First-principles data

Ir(111)-(2×2)-O (θ = 1/4, fcc sites), surface Ir atom (bonded to 12 Ir; 3.4 Å below the surface's top heavy atom; one of 16 alike); r2SCAN on r2SCAN+rVV10 geometries; ground-state q<sub>Bader</sub>(Ir): 0.06 e; Bader charge of Ir with the core hole (hole charge included): -0.11 e; difference between the highest and lowest initial-state Ir 4f7/2 shifts of like atoms: 0.17 eV